Simulation summary

At the r2SCAN level, Mn2SiSe4 (space group Pnma) (at 300 K) shows a frequency at which the normalised accumulated lattice thermal conductivity reaches 50% of 39 1/cm and a frequency at which the normalised accumulated lattice thermal conductivity reaches 90% of 108 1/cm.

According to r2SCAN+rVV10, rhombohedral InGeSe (space group R$\bar{3}$m) (for T = 600 K) has a frequency at which the normalised accumulated lattice thermal conductivity reaches 50% of 46 1/cm and a frequency at which the normalised accumulated lattice thermal conductivity reaches 90% of 96 1/cm.

At the r2SCAN level, monoclinic SrAgO$_2$ (space group C2/m) (for T = 300 K) shows a frequency at which the normalised accumulated lattice thermal conductivity reaches 50% of 57 1/cm and a frequency at which the normalised accumulated lattice thermal conductivity reaches 90% of 167 1/cm.

At the r2SCAN+U+rVV10 level, monoclinic CrRhBr$_6$ (space group C2) (for T = 600 K) shows a frequency at which the normalised accumulated lattice thermal conductivity reaches 50% of 39 1/cm and a frequency at which the normalised accumulated lattice thermal conductivity reaches 90% of 104 1/cm.

At the r2SCAN level, monoclinic Ba$_2$CaB$_2$S$_6$ (space group C2/m) (for T = 300 K) shows a frequency at which the normalised accumulated lattice thermal conductivity reaches 50% of 35 1/cm and a frequency at which the normalised accumulated lattice thermal conductivity reaches 90% of 145 1/cm.

At the r2SCAN+rVV10 level, monoclinic Ga2TeSeS (space group Cc) (T/K = 300) shows a frequency at which the normalised accumulated lattice thermal conductivity reaches 50% of 28 1/cm and a frequency at which the normalised accumulated lattice thermal conductivity reaches 90% of 79 1/cm.

According to r2SCAN, monoclinic CaGeO$_3$ (space group C2/c) (for T = 300 K) has a frequency at which the normalised accumulated lattice thermal conductivity reaches 50% of 70 1/cm and a frequency at which the normalised accumulated lattice thermal conductivity reaches 90% of 237 1/cm.

At the r2SCAN level, monoclinic Ag$_3$SnP$_7$ (space group P2$_1$/m) (for T = 600 K) shows a frequency at which the normalised accumulated lattice thermal conductivity reaches 50% of 33 1/cm and a frequency at which the normalised accumulated lattice thermal conductivity reaches 90% of 88 1/cm.

According to r2SCAN, orthorhombic CeCrS$_3$ (space group Pnma) (for T = 300 K) has a frequency at which the normalised accumulated lattice thermal conductivity reaches 50% of 61 1/cm and a frequency at which the normalised accumulated lattice thermal conductivity reaches 90% of 171 1/cm.

According to r2SCAN, YMgCrS4 (space group Imma) (at 600 K) has a frequency at which the normalised accumulated lattice thermal conductivity reaches 50% of 47 1/cm and a frequency at which the normalised accumulated lattice thermal conductivity reaches 90% of 146 1/cm.

According to r2SCAN+U, monoclinic CuNiO$_2$ (space group C2/m) (for T = 300 K) has a frequency at which the normalised accumulated lattice thermal conductivity reaches 50% of 84 1/cm and a frequency at which the normalised accumulated lattice thermal conductivity reaches 90% of 213 1/cm.

According to r2SCAN, monoclinic NaSi (space group C2/c) (for T = 300 K) has a frequency at which the normalised accumulated lattice thermal conductivity reaches 50% of 39 1/cm and a frequency at which the normalised accumulated lattice thermal conductivity reaches 90% of 130 1/cm.

At the r2SCAN level, tetragonal YNbO$_4$ (space group I4$_1$/amd) (for T = 300 K) shows a frequency at which the normalised accumulated lattice thermal conductivity reaches 50% of 76 1/cm and a frequency at which the normalised accumulated lattice thermal conductivity reaches 90% of 245 1/cm.

At the r2SCAN level, cubic Zn$_4$OS$_3$ (space group P$\bar{4}$3m) (for T = 300 K) shows a frequency at which the normalised accumulated lattice thermal conductivity reaches 50% of 48 1/cm and a frequency at which the normalised accumulated lattice thermal conductivity reaches 90% of 95 1/cm.

At the r2SCAN level, LaMoN3 (space group R3c) (at 300 K) shows a frequency at which the normalised accumulated lattice thermal conductivity reaches 50% of 68 1/cm and a frequency at which the normalised accumulated lattice thermal conductivity reaches 90% of 319 1/cm.

According to r2SCAN+rVV10, tetragonal AgInGeSe$_4$ (space group I$\bar{4}$) (for T = 600 K) has a frequency at which the normalised accumulated lattice thermal conductivity reaches 50% of 22 1/cm and a frequency at which the normalised accumulated lattice thermal conductivity reaches 90% of 55 1/cm.

At the r2SCAN+rVV10 level, CsRbAuSb (space group P21/m) (at 300 K) shows a frequency at which the normalised accumulated lattice thermal conductivity reaches 50% of 19 1/cm and a frequency at which the normalised accumulated lattice thermal conductivity reaches 90% of 60 1/cm.

According to r2SCAN, cubic AgSc$_5$S$_8$ (space group F$\bar{4}$3m) (for T = 600 K) has a frequency at which the normalised accumulated lattice thermal conductivity reaches 50% of 37 1/cm and a frequency at which the normalised accumulated lattice thermal conductivity reaches 90% of 155 1/cm.

At the r2SCAN+rVV10 level, cubic SiAs$_4$Se$_8$ (space group F$\bar{4}$3m) (for T = 300 K) shows a frequency at which the normalised accumulated lattice thermal conductivity reaches 50% of 26 1/cm and a frequency at which the normalised accumulated lattice thermal conductivity reaches 90% of 81 1/cm.

At the r2SCAN+U level, VSb2O5 (space group Pnma) (at 600 K) shows a frequency at which the normalised accumulated lattice thermal conductivity reaches 50% of 51 1/cm and a frequency at which the normalised accumulated lattice thermal conductivity reaches 90% of 355 1/cm.

According to r2SCAN+rVV10, hexagonal LaBr3 (space group P63/m) (at 300 K) has a frequency at which the normalised accumulated lattice thermal conductivity reaches 50% of 42 1/cm and a frequency at which the normalised accumulated lattice thermal conductivity reaches 90% of 117 1/cm.

According to r2SCAN, alpha-Zr$_2$N$_2$S (for T = 600 K) has a frequency at which the normalised accumulated lattice thermal conductivity reaches 50% of 116 1/cm and a frequency at which the normalised accumulated lattice thermal conductivity reaches 90% of 253 1/cm.

According to r2SCAN, LaS2 (space group Pnma) (at 300 K) has a frequency at which the normalised accumulated lattice thermal conductivity reaches 50% of 53 1/cm and a frequency at which the normalised accumulated lattice thermal conductivity reaches 90% of 131 1/cm.

At the r2SCAN level, farringtonite (Mg$_3$(PO$_4$)$_2$) (for T = 300 K) shows a frequency at which the normalised accumulated lattice thermal conductivity reaches 50% of 84 1/cm and a frequency at which the normalised accumulated lattice thermal conductivity reaches 90% of 194 1/cm.